Within LDA, Au3Cu (space group Pm-3m) (-2% biaxial strain in the (110) plane) (remark: doubtful) is found to have a density of states within about 0.2 eV of the Fermi level of 0.293 states/eV per atom and a mean Fermi velocity of 8.568 10⁵ m/s.
W2Co3Ni3 (space group R32) (+2.25% biaxial strain in the (0001) plane, other dimensions held) was studied in MVS, where its density of states within about 0.2 eV of the Fermi level equals 0.796 states/eV per atom.